Computed values

According to r2SCAN+rVV10, 1L MoS$_2$ on a VS$_2$ electrode has a work of separation without relaxation of 0.367 J/m², a sheet-to-surface distance of 3.08 angstrom, a work function Φ of the contact of 5.67 eV and a change in vacuum level upon adsorption of the 2D material of -0.114 eV.
At the r2SCAN meta-GGA level, Hf$_6$BeGe$_2$ [P$\bar{6}$2m] shows an average volume per atom of 19 A^3/atom.